DFT results

We ran DFT-PBEsol on 36H-CSi (+0.5% isotropic strain within the (0001) plane) and found that its E_strained − E_unstrained is 0.951 meV per atom and its mean in-plane normal stress in the tension-positive convention is 2.921 GPa.
We ran DFT-PBEsol on rhombohedral S5SeTeZn7 (R3m) (under uniaxial strain of +1% in the [0001] direction) and found that its E_strained − E_unstrained is 0.672 meV per atom and its stress along the uniaxial loading direction (positive for tension) is 1.133 GPa.
We ran PET-MAD-S 1.6 (machine-learned potential) on monoclinic ordered Ga0.5Al0.5N (Cm) (-1.6% isotropic strain within the (001) plane) and found that its E_strained − E_unstrained is 6.747 meV per atom and its mean in-plane normal stress in the tension-positive convention is -6.373 GPa.
When rhombohedral CoPd5 (R32) (-3% isotropic strain within the (0001) plane) is calculated with MEAM (force field), the E_strained − E_unstrained is 38.89 meV per atom and the mean in-plane normal stress in the tension-positive convention is -16.42 GPa.
We ran MACE-MPA-0 (machine-learned potential) on orthorhombic tridymite (O2Si) (C2221) (+1.6% isotropic strain within the (010) plane) and found that its E_strained − E_unstrained is 1.374 meV per atom and its mean in-plane normal stress in the tension-positive convention is 0.822 GPa.
When chalcopyrite CuGaSe2 (+1.2% [110]/[001] shear strain) is calculated with DFT-r2SCAN, the E_strained − E_unstrained is 0.438 meV per atom and the stress in shear is 0.527 GPa.
When trigonal ordered AgCl0.5I0.5 (P3m1) (under uniaxial strain of +0.5% in the [11-20] direction) is calculated with DFT-PBEsol, the E_strained − E_unstrained is 0.030 meV per atom and the stress along the uniaxial loading direction (positive for tension) is 0.078 GPa.
We ran MACE-MPA-0+D3(BJ) (machine-learned potential) on cubic LiLuNiPb (F-43m) (+1% isotropic strain within the (001) plane) and found that its E_strained − E_unstrained is 1.828 meV per atom and its mean in-plane normal stress in the tension-positive convention is 1.726 GPa.
When triclinic C8CrTa4WZr2 (P-1) (+3% isotropic strain within the (001) plane) is calculated with MACE-MPA-0 (machine-learned potential), the E_strained − E_unstrained is 37.64 meV per atom and the mean in-plane normal stress in the tension-positive convention is 17.12 GPa.
We ran PET-OMat-S (machine-learned potential) on GeSi4C (Imm2) (+2.4% uniaxial strain along [010]) and found that its E_strained − E_unstrained is 5.611 meV per atom and its stress along the uniaxial loading direction (positive for tension) is 4.363 GPa.
We ran vdW-DF3-opt1 on monoclinic AlAs7Ga2In4 (C2) (+1.6% isotropic strain within the (001) plane) and found that its E_strained − E_unstrained is 3.807 meV per atom and its mean in-plane normal stress in the tension-positive convention is 1.563 GPa.
When Pt3AuZn4 (P4/mmm) (+1.5% uniaxial strain along [100], other dimensions held) is calculated with MACE-MPA-0 (machine-learned potential), the E_strained − E_unstrained is 2.268 meV per atom and the stress along the uniaxial loading direction (positive for tension) is 3.127 GPa.
When triclinic Sn2Te3 (P1) (+0.5% isotropic strain within the (001) plane) is calculated with DFT-r2SCAN, the E_strained − E_unstrained is 0.146 meV per atom and the mean in-plane normal stress in the tension-positive convention is 0.147 GPa.
When TaNbSi3C5 (P3m1) (-2% uniaxial strain along [1-100]) is calculated with SevenNet-0 (machine-learned potential), the E_strained − E_unstrained is 3.201 meV per atom and the stress along the uniaxial loading direction (positive for tension) is -4.304 GPa.
When trigonal Cl6CuInTi (P312) (-1.5% isotropic strain within the (0001) plane) is calculated with DFT-PBEsol, the E_strained − E_unstrained is 1.383 meV per atom and the mean in-plane normal stress in the tension-positive convention is -0.555 GPa.
We ran MACE-MPA-0 (machine-learned potential) on tetragonal CdCu2HfSe4 (I-42m) (under uniaxial strain of +1% in the [001] direction) and found that its E_strained − E_unstrained is 0.246 meV per atom and its stress along the uniaxial loading direction (positive for tension) is 0.318 GPa.
When cubic CoCr3 (Pm-3n) (under uniaxial strain of -1.6% in the [001] direction) is calculated with DFT (LDA) (remark: doubtful), the E_strained − E_unstrained is 3.969 meV per atom and the stress along the uniaxial loading direction (positive for tension) is -7.689 GPa.
We ran DFT-r2SCAN on tetragonal PPt5Ti (P4/mmm) (ε_biax = +3% in the (001) plane, all other strains zero) (remark: doubtful) and found that its E_strained − E_unstrained is 41.34 meV per atom.
When tetragonal Al5CuRh4 (P4/mmm) (+2.4% isotropic strain within the (001) plane) is calculated with BLYP, the E_strained − E_unstrained is 12.26 meV per atom and the mean in-plane normal stress in the tension-positive convention is 5.498 GPa.
We ran SevenNet-0 (machine-learned potential) on USbBi (P4/nmm) (+2.4% biaxial strain in the (100) plane) and found that its E_strained − E_unstrained is 4.076 meV per atom and its mean in-plane normal stress in the tension-positive convention is 1.017 GPa.
We ran SevenNet-0 (machine-learned potential) on monoclinic CoGe2 (C2/m) (+2% isotropic strain within the (001) plane) and found that its E_strained − E_unstrained is 3.333 meV per atom and its mean in-plane normal stress in the tension-positive convention is 1.830 GPa.
We ran DFT-r2SCAN on rhombohedral ordered Mg0.2Hg0.8S0.4Se0.6 (R3m) (-1.5% isotropic strain within the (0001) plane) and found that its E_strained − E_unstrained is 3.397 meV per atom and its mean in-plane normal stress in the tension-positive convention is -1.284 GPa.
We ran PET-MAD-S 1.6+D3(BJ) (machine-learned potential) on In4GaAlAs6 (Cm) (+1.6% biaxial strain in the (001) plane, other dimensions held) and found that its E_strained − E_unstrained is 5.908 meV per atom and its mean in-plane normal stress in the tension-positive convention is 2.191 GPa.
We ran PET-OMAD-S (machine-learned potential) on high-temperature BaO3Si (-2.4% isotropic strain within the (001) plane) and found that its E_strained − E_unstrained is 7.442 meV per atom and its mean in-plane normal stress in the tension-positive convention is -3.154 GPa.